DFT results

r2SCAN+rVV10 run on Fe_6 on clean TiC(100), lowest form found, unreacted with the surface (remark: this method missed its lab check; its magnetic state differs between methods) finished: binding energy per atom relative to isolated adatoms (positive = bound) = 0.80 eV, reaction energy for cluster(N) → cluster(N−1) + isolated adatom, all adsorbed = 0.84 eV, formation energy per metal atom (reference: bulk metal) = 1.04 eV, energy released per atom on forming the adsorbed cluster from free gas-phase atoms (positive if exothermic) = 3.84 eV, fragmentation energy into adsorbed clusters of 4 and 2 atoms = 0.92 eV, fragmentation energy into adsorbed clusters of 3 and 3 atoms = 1.51 eV
PBEsol ΔSCF on r2SCAN+rVV10 geometries run on bare Cu(111), surface Cu atom (bonded to 9 Cu, and to Ga of the adsorbate; level with the adsorbate-free surface's top heavy atom; one of 2 alike) beside reacted GaI3 (split into GaI (on Cu) and 2 × I (on Cu)), coverage 1.14 per nm² (remark: its lab check passed, but had no case like this; other products may be lower) finished: Cu 2p3/2 core-level binding energy relative to E_F (calibrated against one experimental peak) = 932.94 eV, E_B(Cu 2p3/2) − E_B(substrate Cu 2p3/2) = 0.13 eV
ωB97M(2) with measured sublimation enthalpies and rev-vdW-DF2's formation energy of the solid run on the reaction Cu(P(CH3)3)(acac)(g) + [AlCl3]2(g) + 2 H2(g) → CuAl(s) + Al(acac)Cl2(g) + P(CH3)3(g) + 4 HCl(g), acac: acetylacetonate (remark: the same calculation in ωB97M-V missed its lab check) finished: enthalpy of reaction at 298 K = 2.75 eV
LAK on r2SCAN geometries run on amorphous In-Zn-O with In:Zn = 1:1, In atom (bonded to 5 O; 3.85 Å from the defect) at an O vacancy (charge 0; the missing O was bonded to 2 In and 2 Zn; nearest metals In at 1.4 Å, Zn at 1.7 Å, In at 2.6 Å, Zn at 2.7 Å and Zn at 3.0 Å) (remark: such values missed their lab check, which had only other elements; a learned potential made the glass; it may ionize in a larger cell) finished: ¹¹⁵In quadrupole coupling C_Q (eQV_zz/h) = 320 MHz